Calculated properties

Crystal  Case  Theory  Result
gaseous ZrCl3(NiPr2)  name: trichloro(diisopropylamido)zirconium  ωB97M-V without VV10//ωB97X-D3(BJ)  dipole moment 4.32 D
gaseous RuH(OSi(OH)3)(C6H6)  -  ωB97X-D3(BJ)  dipole moment 5.60 D
gaseous In(CH3CH2O)F2  -  ωB97X-D3(BJ)  dipole moment 3.06 D
gaseous Sn(CH3C(O)O)(CH3)3  -  ωB97X-D3(BJ)  dipole moment 1.54 D
gaseous BCl2NHC(CH3)3  -  ωB97X-D3(BJ)  dipole moment 3.35 D
gaseous Mo(C11H19N2)4 (C11H19N2 has SMILES CC(C)(C)c1cc(C(C)(C)C)[n-]n1)  from the C2/c structure with 2 formula units per primitive unit cell  rev-vdW-DF2  dipole moment 0.00 D; mean Mo-N bond length 2.146 Å
gaseous Ru(CH2CHCH2)(HCOO)(cod)  cod: 1,5-cyclooctadiene  ωB97X-D3(BJ)  dipole moment 1.90 D
gaseous AuC5F6HN2, the monomer of Au3(C5HF6N2)3 (C5HF6N2 has SMILES FC(F)(F)c1cc(C(F)(F)F)[n-]n1)  from the P$\bar{1}$ structure with 2 formula units per primitive unit cell  rev-vdW-DF2  dipole moment 4.44 D
gaseous Ti(N(CH3)2)2CpI  -  ωB97X-D3(BJ)  dipole moment 4.52 D
gaseous LaCl3(py)  name: trichloro(pyridine)lanthanum  ωB97M-V without VV10//ωB97X-D3(BJ)  dipole moment 7.76 D
gaseous Mn(PH2)Cp  -  ωB97X-D3(BJ)  dipole moment 2.69 D
gaseous SiH2(N(CH3)2)(NHN(CH3)2)  -  ωB97X-D3(BJ)  dipole moment 2.01 D
gaseous BH(tBu)2  name: bis(tert-butyl)borane  ωB97M-V without VV10//ωB97X-D3(BJ)  dipole moment 0.36 D
gaseous CoCp(SMe2)  name: (cyclopentadienyl)(dimethyl sulfide)cobalt  ωB97M-V without VV10//ωB97X-D3(BJ)  dipole moment 4.31 D
gaseous SiHF(CH3)2  -  ωB97X-D3(BJ)  dipole moment 1.92 D
gaseous W(CH3)4Cl2  -  ωB97X-D3(BJ)  dipole moment 2.35 D